HSE06-D3(BJ)//r²SCAN+rVV10 run on Si(100)-(2×1):H with one H on each dimer atom, etch step (*Ge)(*Si)(*SiH)SiH + H2O2(g) → (*Si)(*SiH)SiH(OH) + *Ge(OH) (H2O2 breaking the Si-Ge back bond; Ge in place of one of the site's Si neighbours), periodic surface cell, 1.18 nm² in area (remark: not checked against measurements) finished: binding energy of the reactant on the surface before reaction (negative if bound) = -0.27 eV, ΔE from the separated reactants to the product = -3.51 eV
r²SCAN+rVV10 run on SiO2 (amorphous) with 2.1 × 10¹⁴ OSiMe3/cm² and 2.1 × 10¹⁴ OH/cm², etch step (*O)3Si(OSi(CH3)3) + HF(g) → (*O)3SiF + Si(CH3)3(OH)(g) (HF replacing OSi(CH3)3), Si site, reactant r(Si-O) = 1.59, 1.61, 1.65, 1.65 Å, rupture of the 1.59 Å bond, A_cell = 1.45 nm² (remark: not checked against measurements; one patch of a glass that a learned potential made; one site of one small amorphous model) finished: initial-state adsorption energy E_ad (negative for binding) = -0.50 eV, reaction energy from separated reactants to separated products = 0.10 eV, relative energy of the adsorbed product state (separated reactants = 0) = -0.43 eV, desorption energy of the gas-phase product = 0.53 eV